- In₃AlP₃Bi (Pm): r2SCAN calculated band gap 0.00 eV
- C₁₀H₄Cl₄N₂O₂ (C2/c), at p = 4.5 GPa: LDA (remark: doubtful: it relaxed to a cell whose proportions differ from the given one's by over 8%) calculated band gap 2.17 eV
- AlSb (R-3m), at 2 GPa: r2SCAN calculated band gap 0.00 eV; vs expt.: AlSb (sphalerite, F-43m) at ambient pressure: band gap = 1.6 eV (298 K)
- La3Cu3Sb4 (I-43d), at 2 GPa: PBEsol calculated band gap 0.22 eV
- V₃C₂ (Cmcm): HISS calculated band gap 0.00 eV
- Sc₄AsSe₃ (Cmmm), +3% axial strain in the [010] direction: HSE06 calculated band gap 0.00 eV
- 6H-silicon carbide (P6₃mc), shear strain of +3.6% between the [112̄0] and [11̄00] directions: optB88-vdW calculated band gap 1.85 eV; vs expt.: unstrained SiC (6H, P63mc): band gap = 3.0 eV (300 K, indirect)
- CaPdSn2 (Cmcm), on the lattice of BaPdSn2: HSEsol calculated band gap 0.00 eV
- Zr₃MnPd₄ (P4/mmm), with the lattice vectors of Ti₃MnPd₄: MS-PBEl calculated band gap 0.00 eV
- NiFe (R3̄m): HISS calculated band gap 0.00 eV
- NbPt₆Zn (P4/mmm): LDA calculated band gap 0.00 eV
- lanthanum cuprate (Cmce): PBEsol calculated band gap 0.00 eV
- ZrPdNiAl (P6̄m2): TM calculated band gap 0.00 eV
- CuAg5As2S8 (C2), at 0.5 GPa: HSE06 calculated band gap 1.64 eV
- Ba₂PtCu (R3m), -2.25% (0001) biaxial strain, out-of-plane dimension fixed: LDA calculated band gap 0.00 eV
- SnHg₃Se₄ (I4̄2m), +2% axial strain in the [100] direction: WC (remark: doubtful: the gap is so narrow that the bands may be crossed or inverted) calculated band gap 0.11 eV
- Fe3Ga2Si4 (Cmcm), on the lattice of Fe3Al2Si4: HSE06 calculated band gap 0.00 eV
- FrAgCu2S2 (C2/m), C2/m order with 67% unlike pairs: mBEEF calculated band gap 2.21 eV
- fluorine (I4/m): vdW-DF-cx calculated band gap 2.55 eV
- MgCd2HgS4 (I-42m): MN15 calculated band gap 3.45 eV
- Sn₅C₄O (R3̄m): HSE12s calculated band gap 0.00 eV
- Pb6S2SeTe3 (Pmmm): HSE06 calculated band gap 0.50 eV
- GaSeCl (Pmmn): LDA calculated band gap 0.34 eV
- ordered Ba₀.₂₅Sr₀.₇₅O₂ (Fmmm): evGW0@PBEsol calculated band gap 5.20 eV
- TaW2N3 (R32): PBEsol calculated band gap 0.00 eV
- RuCo₂NiGe₂ (P3m1): HSE06 calculated band gap 0.00 eV
- Bi4Se3Te3 (R3m), +0.8% uniaxial strain along [11-20]: LDA calculated band gap 0.25 eV
- Zr₃Ru₃Si₂Ge (P6̄2m), P6̄2m ordered phase, 42% dissimilar pairs: PBEsol calculated band gap 0.00 eV
- weberite-type Na₂NiCrF₇, (001)-plane biaxial strain: -1%: PBEsol calculated band gap 1.11 eV
- Cs₂KSnOF₅ (I4mm), -1.6% axial strain in the [110] direction: r2SCAN calculated band gap 3.66 eV
- BeZnGe₂N₄ (Aem2): r2SCAN calculated band gap 2.44 eV
- Ni₅Cu₇ (Cmmm): HSE06 calculated band gap 0.00 eV